First-principles data

GGA-PBEsol run on Al5 B1 N6 [No. 156] finished: hole mass (harmonic mean over directions) = 0.847 m_e
GGA-PBEsol run on Sr2RuSnO6 [I4/m], +1.6% biaxial strain in the (001) plane finished: density of states within about 0.2 eV of the Fermi level = 0.445 states/eV per atom, spin polarisation near the Fermi level = -99.44 %, largest spin moment on one atom = 1.384 μB, energy relative to the unstrained cell = 4.761 meV/atom, mean in-plane stress, positive in tension = 4.148 GPa
GGA-PBEsol run on CaCoNiAs2 [I-4m2] finished: density of states within about 0.2 eV of the Fermi level = 0.774 states/eV per atom, spin polarisation near the Fermi level = -33.37 %, largest spin moment on one atom = 0.640 μB
GGA-PBEsol run on Hf2 O8 Ti1 Zr1 [No. 25] (remark: doubtful: it includes the strain energy of another functional's geometry) finished: formation energy = -3.57 eV per atom
GGA-PBEsol run on AuAlO2 [R-3m], started as R-3m finished: formation energy = -1.98 eV per atom
HSE03 run on berlinite AlPO4 [P3121] finished: calculated smallest direct gap = 7.265 eV
PBE0@PBE run on Ba1 O6 Sr1 Zr2 [No. 123] finished: calculated band gap = 5.81 eV
MACE-MPA-0 (machine-learned potential) run on Ag1 In1 O1 [No. 67] finished: lowest optical phonon at the zone centre (negative if imaginary) = -55.53 cm⁻¹
AM05 run on Bi2 Mn3 Zr3 [No. 155], spin-paired calculation (remark: doubtful: it includes the strain energy of another functional's geometry) finished: energy relative to the ferromagnetic start = 117.0 meV per Mn atom
GGA-PBEsol run on Cs1 Li1 Nb2 O6 [No. 155] (remark: doubtful) finished: hole mass (harmonic mean over directions) = 1.529 m_e
HSE run on Ba2 Fe1 Nb1 O6 [No. 38], FM spin arrangement finished: magnetic moment = 0.50 μB per atom
GGA-PBEsol run on Al2 Ga1 P3 [No. 156] finished: lattice constant a = 3.862 Å, lattice constant c = 9.456 Å, density = 2.945 g/cm³, mean distance to the nearest neighbour = 2.363 Å
GGA-PBE run on SrFeGe [Cmcm] finished: volume = 24.3 Å³ per atom
MACE-MPA-0 (machine-learned potential) run on half-Heusler MgAuSn [F-43m] finished: formation energy = -0.44 eV per atom
GGA-PBEsol run on Mo1 Te8 V2 W1 [No. 25], ε_biax = +0.75% in the (010) plane (remark: doubtful) finished: density of states within about 0.4 eV of the Fermi level = 0.530 states/eV per atom
optB86b-vdW run on Al3 Ga3 O12 W1 [No. 146] (remark: doubtful) finished: electron effective mass = 4.92 electron masses